Computed values

r2SCAN meta-GGA run on HfZrSe4, sheet, +1% biaxial strain in its plane finished: ionization energy = 6.03 eV
DFT (PBE) run on Ho14Mn3As12 (space group R3) finished: lattice constant a = 12.06 Å, lattice constant c = 15.36 Å
DFT (PBEsol) run on NaLiTa2O6 (space group R3), +3% uniaxial strain along [1-100], other dimensions held finished: mean distance to the nearest neighbour = 1.995 Å, shortest distance from O to its first shell of neighbours = 1.918 Å, longest distance from O to its first shell of neighbours = 2.365 Å
rev-vdW-DF2 run on WSeTe (space group P3m1) finished: mean Fermi velocity = 3.377 10⁵ m/s